Calculated properties

DFT-PBE predicts that cubic Si4GeC3 (space group P-43m) has a shear modulus (Hill average) of 109.5 GPa, a Young's modulus (Hill average) of 265.1 GPa, an energy of mixing from SiGe and SiC in the F-43m structure of 403.1 meV/atom, a Poisson's ratio (Hill average) of 0.211, a Vickers hardness (empirical estimate) of 16.53 GPa and a longitudinal speed of sound in a polycrystal of 9.150 km/s.

RPBE gives monoclinic KH2OBrCl2 (space group Pc) (remark: doubtful: it includes the strain energy of another functional's geometry) an energy of mixing from KH2OBr3 and KH2OCl3 in the Pc structure of -58.92 meV/atom.

r2SCAN+rVV10 predicts that the (11-20) surface of Ga5As2Sb3 (space group R3m) (8.5 Å film) has an ionization potential of 4.9 eV.

DFT (r2SCAN) predicts that N substituting for O (site 5 of 6) in ZrTiSi2O8 (space group Pm) (12.5% N) has a net spin moment of the cell of 1 μB and a largest spin moment on one atom of 0.578 μB.

PET-MAD-S 1.6 (machine-learned potential) predicts that tetragonal potassium tetrafluorogallate (KGaF4) (space group I-4m2) has a lowest optical phonon at the zone centre (negative if imaginary) of -36.02 cm⁻¹.

PBE+D3(BJ) predicts that a sheet of alpha-SnO (space group P4/nmm) (2 layers) has a cleavage energy of 0.6 J/m².

RPBE gives a Ge substitutional on Sb (Ge_Sb) in trigonal Ga3As2Sb (space group P3m1) (1 out of 4) a computed gap between filled and empty levels of 0.000 eV.

DFT (r2SCAN) predicts that the neutral Li vacancy (V_Li) (next to 1 Cd, 6 Li and 7 Mg) in rhombohedral ordered LiMg0.75Cd0.25 (space group R-3m) (32-atom simulation cell) has a density of states within about 0.4 eV of the Fermi level of 0.349 states/eV per atom.